low-density a-InGaZnO₄ model with ρ = 5.24 g·cm⁻³, H atom (of a hydroxyl; nearest O at 0.971 and 2.09 Å; its O has Zn at 2.05 Å (which has 5 O), In at 2.15 Å (6 O)) at interstitial H (charge -1; as a hydroxyl; nearest metals Zn at 2.7 Å, In at 2.7 Å, Ga at 3.0 Å, Ga at 3.1 Å and In at 3.2 Å) | LAK on r²SCAN geometries (remark: such values missed their lab check, which had only other elements; a learned potential made the glass; metals trap two of the electrons, and in HSE06 such forms are almost never as stable as charge +1; includes a lasting rearrangement of the glass) | quadrupole coupling C_Q of ²H: 0.280 MHz | field-gradient asymmetry η: 0.04